First-principles data

Formula  Symmetry  System  measured  Functional  Result
zinc-blende ZnS  F-43m  +2.4% biaxial strain in the (001) plane  unstrained ZnS (zincblende, F-43m): electron mobility 0.014 m²/(V s) (293 K); unstrained ZnS (β, zincblende, F-43m): hole mobility 10 cm²/(V s)  PBEsol on HSE06 bands+SOC  electron mobility averaged over all directions at room temperature 438.1 cm²/(V s); average electron mobility in the strained plane at room temperature 440.5 cm²/(V s); 300 K electron mobility, perpendicular to the plane of strain 433.5 cm²/(V s); isotropically averaged hole mobility (T = 300 K) 69.98 cm²/(V s); average hole drift mobility in the plane of strain at room temperature 58.61 cm²/(V s); hole mobility perpendicular to the strained plane at room temperature 92.72 cm²/(V s)
lithium carbide LiC  No. 71  under biaxial strain of +1.6% in the (001) plane  -  PBEsol on HSE06 bands+SOC  electron mobility averaged over all directions at room temperature 76.23 cm²/(V s); average electron mobility in the strained plane at room temperature 71.51 cm²/(V s); 300 K electron mobility, perpendicular to the plane of strain 85.67 cm²/(V s)
zinc(II) selenide  -  -  electron mobility 0.053 m²/(V s) (300 K), hole mobility 28 cm²/(V s) (zincblende, 300 K, intrinsic)  PBEsol on HSE06 bands+SOC  electron mobility averaged over all directions at room temperature 797.9 cm²/(V s); average electron mobility in the strained plane at room temperature 797.9 cm²/(V s); 300 K electron mobility, perpendicular to the plane of strain 797.9 cm²/(V s); isotropically averaged hole mobility (T = 300 K) 77.67 cm²/(V s); average hole drift mobility in the plane of strain at room temperature 77.67 cm²/(V s); hole mobility perpendicular to the strained plane at room temperature 77.67 cm²/(V s)
ScGaN2  P3m1  -  -  PBEsol on HSE06 bands+SOC  electron mobility averaged over all directions at room temperature 673.8 cm²/(V s); in-plane (basal) electron mobility at room temperature 835.3 cm²/(V s); electron mobility μ_e in the c direction at room temperature 350.9 cm²/(V s)